trigonal Ge3N4 [P31c] by evGW0 from r2SCAN -> evGW0 direct band gap 4.35 eV
trigonal SrCd2As2 [P-3m1] by evGW0 from r2SCAN -> evGW0 direct band gap 1.04 eV